{"formula": "Si0.5Ge0.5(100) 2×1 with a single H bonded to each dimer atom", "case": "etch step (*Ge)2(*GeH)SiH + H2O2(g) → (*Ge)2SiH(OH) + *GeH(OH) (H2O2 breaking the Si-Ge dimer bond), bonded neighbors of one Si in the initial state: H (1.49 Å), Ge (2.38 Å), Ge (2.39 Å), Ge (2.44 Å), lateral cell area 1.22 nm²", "xc": "RPBE//r²SCAN+rVV10", "remark": "not checked against measurements; one random arrangement of the alloy", "reaction energy (from the separated reactants to the product) [eV]": -3.79}
{"formula": "amorphous In-Ga-Zn oxide (In:Ga:Zn = 1:2:1)", "case": "O atom (neighbours Ga at 1.84 Å (which has 4 O), Ga at 1.85 Å (4 O), Zn at 1.99 Å (4 O)), defect-free, quenched sample 1, 1 eV broadening, energy scale calibrated to ZnO's measured peak", "xc": "r²SCAN with half a core hole", "remark": "such values missed their lab check; a learned potential made the glass", "onset of the O K-edge absorption (where the cross-section reaches 0.25 Mb) [eV]": 533.12, "centroid of the O K-edge absorption (over 528 to 548 eV) [eV]": 539.14, "peak energy of the O K-edge absorption (1st of 2 peaks) [eV]": 538.2, "peak energy of the O K-edge absorption (2nd of 2 peaks) [eV]": 544.6}
{"formula": "low-density amorphous InGaZnO4 (5.24 g/cm³)", "case": "Zn atom (bonded to 4 O; 3.62 Å from the defect) at an O vacancy holding one H (charge +1; as H on metal; the missing O was bonded to 2 In and 1 Zn; nearest metals In at 2.0 Å, In at 2.1 Å, Zn at 2.2 Å, Zn at 3.1 Å and Ga at 3.2 Å)", "xc": "r2SCAN", "remark": "not checked against measurements; a learned potential made the glass; without the cell's charged background, about 0.2 eV higher per unit of positive charge; with the core hole its sign may differ", "initial-state Zn 1s binding-energy shift (relative to its element's mean in the defect-free film) [eV]": -0.24, "initial-state Zn 1s binding-energy shift (relative to the same atom without the defect) [eV]": 0.15}
{"formula": "Zr(N(CH3)2)Cp adsorbed on Si-terminated ZrSi2(021) (axes c < a < b)", "xc": "rev-vdW-DF2", "net Bader charge on the adsorbate [e]": 0.49, "work function change on adsorption (one adsorbate per 0.92 nm²) [eV]": -1.08, "highest harmonic wavenumber of the adsorbate [cm-1]": 3157}
{"formula": "single W atom on free-standing graphene with a double vacancy in its 555-777 reconstruction", "case": "relaxed adsorption geometry", "xc": "r²SCAN+rVV10", "remark": "this method missed its lab check", "distance from the sheet's mid-plane [Å]": 1.01}
{"formula": "IrCl(CO)3(a) + AlH2(a) → Ir(CO)3(a) + AlH2Cl(a) on an Ir(111) surface", "xc": "RPBE//rev-vdW-DF2", "remark": "a bond is so stretched that an adsorbate may be little more than its pieces", "activation barrier from the separately adsorbed reactants [eV]": 0.35}
{"formula": "cubic perovskite SrTiO3", "case": "La at the Sr position (La_Sr)", "xc": "r2SCAN", "Bader charge of the La atom (defect charge +1) [e]": 2.19}
{"formula": "anatase TiO2 supercell of 16 formula units with 1 Ti replaced by La and 1 H added interstitially", "case": "stress-free, lowest-energy arrangement identified", "xc": "HSE06 on r²SCAN+rVV10 geometries", "remark": "the same calculation in r2SCAN+rVV10 missed its lab check; the rutile cell is partly reconstructed; the rutile cell can't hold a distortion that may lower it; these methods wrongly put other TiO2 phases below rutile", "energy relative to the rutile phase [meV per formula unit]": -99.2}